Computed values

crystal  space group  case  theory  result
FeZnF4  Cmmm, #65  start: HSE06  G0W0 from HSE06  E_g (G0W0/HSE06) 4.78 eV; smallest same-spin direct gap from G0W0 on top of HSE06 5.15 eV; CBM exchange splitting (G0W0, HSE06 starting point) 0.00 eV; VBM exchange splitting ΔE_ex (G₀W₀/HSE06) 0.00 eV
CdHgSe2  C2/c, #15  -  r2SCAN+rVV10  volume per atom 26.0 Å^3/atom
CsBrCl2  R-3m, #166  -  r2SCAN+rVV10  magnetic moment 0.00 μ_B/atom
Pa2U  P63mc  -  r2SCAN  volume per atom 23.1 Å^3/atom